C4H5N3S [P-1]
functional: rVV10
theoretical smallest direct gap: 3.558 eV